First-principles data

When KNbS2 in P-6m2, No. 187 is calculated with r²SCAN+rVV10, the B0 is 81 GPa.

We ran r2SCAN meta-GGA on SrGe2O5 in Pnma, No. 62 and found that its B0 is 42 GPa.

When In4SeS3 in P6_3/mmc, No. 194 is calculated with r²SCAN+rVV10, the B0 is 30 GPa.

When Zr8B12SeS in P-6m2, No. 187 is calculated with r2SCAN meta-GGA, the B0 is 216 GPa.

When B3ON2F in Pmmn, No. 59 is calculated with r²SCAN+rVV10, the B0 is 55 GPa.

We ran r2SCAN meta-GGA on NaAlSi6O(CN2)4N6 in P2_1, No. 4 and found that its B0 is 61 GPa.

We ran r2SCAN meta-GGA on La2Rh3Ga9 in Cmcm and found that its B0 is 116 GPa.

We ran DFT (PBEsol) on Ir2ZnSn2 in Pmmn, No. 59 and found that its B0 is 156 GPa.

We ran r²SCAN+D4 on Y2Hg9Ge4F24 in P-1 and found that its B0 is 30 GPa.

When Lu4Mo5Re3 in R-3m is calculated with r2SCAN meta-GGA, the B0 is 183 GPa.

When Heusler Ru2HfSn in Fm-3m, No. 225 is calculated with r²SCAN+rVV10, the B0 is 224 GPa.

We ran r2SCAN meta-GGA on LiLa2VO6 in P2_1/c, No. 14 and found that its B0 is 109 GPa.